Simulation summary

Formula	Symmetry	Method	Remark	Effective mass of electrons [m_e]
K2PI5	I4mm	mBEEF	-	0.53
Pb2SbAsO4I2	Amm2	GGA-PBEsol	doubtful: two programs disagree under PBEsol	0.36
cubic Hg3PbS4 (mercury lead sulfide)	No. 215	HSE	-	0.42
monoclinic Li2SiSe3	No. 9	GGA-PBEsol	doubtful	0.37
In3GaTeSe2S	Pm	GGA-PBEsol	doubtful: it relaxed to a cell whose proportions differ from the given one's by over 8%	0.29
SiSbTe3	R-3	LDA	-	0.10
tetragonal AgCdAsS4	No. 82	GGA-PBEsol	-	0.19
LaSc2F3At6	Cm	HSE06+D3(BJ)	doubtful	0.75
monoclinic Ba2Sb2O5	No. 14	GGA-PBEsol	-	0.53
rhombohedral Sc3InGaN5 (scandium indium gallium nitride)	No. 160	r²SCAN	-	0.56
rhombohedral Cd3HgZn3S7 (cadmium mercury zinc sulfide)	No. 160	GGA-PBEsol	-	0.11
tetragonal Ga4C2SSe	No. 82	r²SCAN	-	0.30
monoclinic Y3Sc2GaN6 (yttrium scandium gallium nitride)	No. 12	r²SCAN	doubtful	0.31
monoclinic AgBi3O6 (silver bismuth oxide)	No. 10	r²SCAN	doubtful: two programs disagree under PBEsol	2.10
LiSbTe2	R-3m	mBJ	-	0.19
trigonal BaCaAg2As2 (barium calcium silver arsenide)	No. 164	r²SCAN	doubtful: the gap is so narrow that the bands may be inverted	0.03